{"formula": "CH2C(CH)O adsorbed on the Cu(111) surface", "xc": "rev-vdW-DF2", "shortest bond from adsorbate C to surface Cu [Å]": 1.97, "shortest bond from adsorbate O to surface Cu [Å]": 2.03, "longest C-H bond length within the adsorbate [Å]": 1.11, "longest C-C bond length within the adsorbate [Å]": 1.46, "C-O bond length within the adsorbate [Å]": 1.34}